Computed values

A free-standing 1.28 nm thick (0001) film of WC (tungsten carbide) [#187] (9 atomic layers thick, W-terminated top and bottom, top side covered with 6.8 ordered Cl adatoms per nm²) was studied in RPBE on rescaled r2SCAN geometries (remark: not checked against measurements; the adsorbed atoms are so close that they probably repel and overlap), where its adsorption energy per Cl atom (against ½ Cl2, negative if bound, without zero-point energy) equals -2.09 eV.